Calculated properties

According to PBEsol, ordered Sn0.5Ge0.5 (P63mc) has an enthalpy of formation of 0.04 eV/atom. At the LDA level, Co8NbTa2Ti (R3m) (remark: doubtful: it includes the strain energy of another functional's geometry) shows an enthalpy of formation of -0.33 eV/atom. At the PBEsol+SOC level, AlGeLa (P-6m2) shows a mean magnitude of the group velocity on the Fermi surface of 3.693 10⁵ m/s. At the PBE+SOC level, BiKO6Ti2 (Fm-3m) (8 GPa) shows a calculated Eg^dir of 1.249 eV. Experimentally, K0.5Bi0.5TiO3 (alloy, P4mm) at ambient pressure has an optical gap of 3.01 eV (ceramic, direct-gap Tauc plot, UV-visible Tauc plot).